HSE12 run on cubic Zn₂AgAu [Fm3̄m] finished: C44 = 64.07 GPa, ν_VRH = 0.375
PET-MAD-S 1.6 (machine-learned potential) run on CSi4 [I-4m2] finished: volume per atom = 16 A^3/atom
PBEsol run on monoclinic MoP₂ [C2/m] finished: volume per atom = 14 A^3/atom
r²SCAN run on orthorhombic NiFe₇ [Pmmm], -2.25% equibiaxial strain in (001), other strain components zero finished: average nearest-neighbor distance = 2.419 angstrom, smallest first-neighbour distance of nickel = 2.419 angstrom, first-shell Ni bond distance (max.) = 2.453 angstrom